formula  space group  system  functional  a_iso(⁷Li) [MHz]  anisotropic ⁷Li hyperfine constant b (A∥ = a + 2b) [MHz]  nuclear quadrupole coupling constant of lithium-7 [MHz]  spin density integrated over the atom's Voronoi cell [electrons]
α-gallium nitride  -  Li–S defect pair (Li_{Ga}–S_{N}), charge 0, spin 1/2, about Cs symmetry, nucleus: Li with 3 N at 1.91 to 2.23 Å and 1 S at 2.25 Å, part of the defect, 2.23 Å from the atom with the most spin  DD-PBE0 on HSE06 geometries  0.01  3.18  0.41  0.027
wurtzite aluminum nitride  No. 186  Li–Mg defect pair (Li_{Al}–Mg_{Al}), charge -1, spin 1, about Cs symmetry, nucleus: Li with 4 N at 1.92 to 2.23 Å, part of the defect, 2.15 Å from the atom with the most spin  r2SCAN on HSE06 geometries  -8.70  -1.59  0.37  0.063